According to r2SCAN+rVV10, a configurationally random alloy of Pb0.244Sr0.756Se (Fm-3m) has a ΔEf of -1.96 eV atom⁻¹.
At the r2SCAN+rVV10 level, BaCaPtAl (R3m) shows a ΔEf of -0.65 eV atom⁻¹.
At the r2SCAN+rVV10 level, Ca2Ni (C2/m) shows a ΔEf of -0.06 eV atom⁻¹.
At the r2SCAN+rVV10 level, Sb3AsS6 (Pmc21) shows a ΔEf of -0.26 eV atom⁻¹.
At the DFT-r2SCAN level, Ba2Mn3As2O2 (I4/mmm) shows a ΔEf of -1.64 eV atom⁻¹.
According to r2SCAN+rVV10, pyrite-type PtBi2 (Pa-3) has a ΔEf of -0.27 eV atom⁻¹.
According to DFT-r2SCAN, a random alloy of Y0.5Ba0.5Si (Cmcm) has a ΔEf of -0.56 eV atom⁻¹.
At the DFT-r2SCAN level, a random alloy of Sr0.743Ba0.257O2 (I4/mmm) shows a ΔEf of -2.08 eV atom⁻¹.
At the DFT-r2SCAN level, Hf2Fe12P7 (P-6) shows a ΔEf of -0.53 eV atom⁻¹.
At the r2SCAN+rVV10 level, Bi10Te3 (R-3m) shows a ΔEf of -0.10 eV atom⁻¹.
According to DFT-r2SCAN, pyrochlore Sm2Ru2O7 has a ΔEf of -2.40 eV atom⁻¹.
According to DFT-r2SCAN, a configurationally random alloy of Ti0.75Ir0.25O2 (Pbca) has a ΔEf of -2.65 eV atom⁻¹.
According to r2SCAN+rVV10, a configurationally random alloy of HgS0.381Te0.619 (P3221) has a ΔEf of -0.16 eV atom⁻¹.
According to DFT-r2SCAN, a configurationally random alloy of V0.25Al0.75B2 (P6/mmm) has a ΔEf of -0.21 eV atom⁻¹.
At the r2SCAN+rVV10 level, a random alloy of SnS0.1Te0.9 (Pnma) shows a ΔEf of -0.29 eV atom⁻¹.
According to r2SCAN+U, a random alloy of CaV0.5Rh1.5O4 (Pnma) has a ΔEf of -2.01 eV atom⁻¹.
At the r2SCAN+rVV10 level, CrSbS4 (C2/m) shows a ΔEf of -0.57 eV atom⁻¹.
At the r2SCAN+U+rVV10 level, CrCl2F (Immm) shows a ΔEf of -1.95 eV atom⁻¹.
At the r2SCAN+rVV10 level, USeCl (P-1) shows a ΔEf of -1.89 eV atom⁻¹.
According to DFT-r2SCAN, a random alloy of Co0.5Rh1.5MnAl (Fm-3m) has a ΔEf of -0.71 eV atom⁻¹.
At the DFT-r2SCAN level, Sr3Pt2In2 (Pbcm) shows a ΔEf of -0.81 eV atom⁻¹.
At the DFT-r2SCAN level, a configurationally random alloy of ZrGe0.5Si1.5 (Cmcm) shows a ΔEf of -0.64 eV atom⁻¹.
At the DFT-r2SCAN level, a configurationally random alloy of Lu0.875Gd0.125TaO4 (P2/c) shows a ΔEf of -3.52 eV atom⁻¹.
According to r2SCAN+rVV10, Y2CoC (Immm) has a ΔEf of -0.29 eV atom⁻¹.